Simulation summary

Within HISS + transition-state theory with a kT/h prefactor, oxygen vacancy near the a-Al2O3/a-InGa3Zn2O8 interface (5.2 Å into the amorphous Al2O3 from interface 1, total charge +2, reaction: H in the O vacancy + H on a nearby anion → the vacancy + H2) (remark: one path at one site in one model; the H2 is bound to the site; the reactants have a lower arrangement; not checked against measurements) is found to have a common logarithm of the forward rate coefficient in s⁻¹, with zero-point correction, at 125 °C of -0.6 and a common logarithm of the forward rate coefficient in s⁻¹, with zero-point correction, at 400 °C of 5.2.
The etch reaction ZrF4(s) + CH3CN(g) → ZrF4(CH3CN)(g) of ZrF4 (bulk) [C2/c] was studied in RPBE//r²SCAN+rVV10 (remark: only r2SCAN+rVV10 has a lab check's verdict), where its ΔE_rxn per atom removed (overall reaction) equals -0.09 eV.
An O atom (in Cl2HHfO2; bonded to H, O and Hf) of the adsorbed product of the step O-HfCl3* + H2O2 → O-HfCl2(OOH)* + HCl (earlier: HfCl4 binds at O-H and loses Cl as HCl) on α-cristobalite SiO2(101) slab with single (Q3) silanols at a coverage of 4.9 nm⁻² (coverage 0.61 per nm²) was studied in r²SCAN+rVV10 (remark: the product may have lower forms), where its bond length d(O-H) equals 0.97 angstrom, its bonded O–O distance equals 1.48 angstrom, its bond length d(O-Hf) equals 2.26 angstrom and its vertical distance above the highest heavy atom of the adsorbate-free surface equals 2.4 angstrom.
Na single atom on pristine 1T-phase HfSe2 monolayer, free-standing (at the transition state for passing through) was studied in r²SCAN+rVV10 (remark: the spin state depends on the k-mesh), where its Hirshfeld spin population of Na, N↑ − N↓ equals 0.00 Bohr magnetons and its total spin moment of the cell equals 1 Bohr magnetons.
the gas-phase reaction TiCl(OiPr)3 → Ti(OiPr)3 + Cl was studied in PBE0-D3(BJ), where its bond dissociation enthalpy (BDE) at 298 K equals 424.0 kJ mol⁻¹ and its ΔS_rxn at 298 K and 1 bar equals 160 J/(mol K).
A Cl atom (bonded to 3 Mo of the surface) of adsorbed atomic Cl on (110) surface of molybdenum with a 2×1 superstructure of oxygen in threefold hollows at half-monolayer coverage (coverage 0.89 per nm²) was studied in r²SCAN on r²SCAN+rVV10 geometries, where its ground-state q_Bader(Cl) equals -0.54 e, its final-state Bader charge of Cl, including the core-hole charge equals -0.03 e and its Bader electrons gained by the adsorbate upon core-hole creation (overestimates the charge transfer) equals 0.49.
Within DFT-HSE06, an O atom (bonded to 4 Hf at 2.13 to 2.44 Å; 0.8 Å into the amorphous HfO2 from the SiO2/HfO2 interface nearest the channel's upper face) in a stack of HfO2/SiO2 on Si(001) (model 2) (remark: one small model of the interface) is found to have an IAO atomic charge of oxygen in the electronic ground state of -0.80 e.
Within harmonic transition-state theory on rev-vdW-DF2, the reaction Rh(cod)(Cp)* → Rh(cyclo[CCHCHCHCH])(cod)* + H* on Rh(111) precovered with 5.1 O per nm² (1.57 nm² cell, cod: 1,5-cyclooctadiene) (remark: this method missed its lab check on clean surfaces' barriers; the barrier may be too high, as the path starts above the reactants' lowest state; any barrier to entering the layer is left out; may be too fast, as any rise to the separated fragments isn't counted) is found to have a log10(reaction probability per collision from the gas) at 300 °C, site blocking by the layer ignored of 0.0.